Calculations on Mg2Sc2Pd3Pt9 (Cm) (ordering with Cm symmetry, 42% of pairs unlike) with BEEF-vdW (remark: doubtful: it includes the strain energy of another functional's geometry) yield a formation energy from the elements of -0.75 eV per atom.